formula & symmetry & case & theory & result \\
\hline
alpha-Hg2MoO4 & C2/c & sheet, 2 layers & rev-vdW-DF2 & average nearest-neighbor distance 1.917 Å; thickness d from the bottommost to the topmost atom 10.47 Å; average spacing between adjacent layers 5.933 Å \\
In2SeS & P-3m1 & two-dimensional crystal, 4-layer stack & PBE+D3(BJ) & average nearest-neighbor distance 2.598 Å; thickness d from the bottommost to the topmost atom 29.85 Å; average spacing between adjacent layers 8.162 Å \\
CoZrP2 & P4/nmm & (100) surface, 5.4 Å film & DFT-PBE & average nearest-neighbor distance 2.373 Å; geometric slab thickness excluding atomic radii 3.723 Å; closest atom–atom distance 2.151 Å \\
MoWSSe3 & Cm & two-dimensional crystal, 2-layer stack & r2SCAN+D3(BJ) & average nearest-neighbor distance 2.465 Å; thickness d from the bottommost to the topmost atom 9.952 Å; average spacing between adjacent layers 6.539 Å \\